Simulation summary

The initial uptake of tricarbonyl(2,3-dimethylbutadiene)ruthenium after the inhibitor butanethiol (100 Pa; a full layer wherever it stays) on bare Cu(111) versus methylated amorphous SiO2 (a model of SiOCH), with 2.8 Si-CH3 and 1.4 OH per nm² (precursor at 10 Pa) was studied in transition-state theory on r²SCAN+rVV10 (no better than guessing on published processes) (remark: this method missed its lab check on sticking probabilities; first steps on ideal surfaces, not a film's selectivity; one patch of a glass that a learned potential made; the limits are for a further step that takes 1 s or no time; the slab may have a lower form; this approach missed its lab check on selectivity; uptake on Cu(111) is rough; uptake on SiOCH may be too low), where its lower bound on log10 of the ratio of uptake rates, Cu(111) to SiOCH, at 250 °C equals -39.8 and its upper bound for the uptake rate on Cu(111) relative to that on SiOCH, as log10, at 250 °C equals -38.1.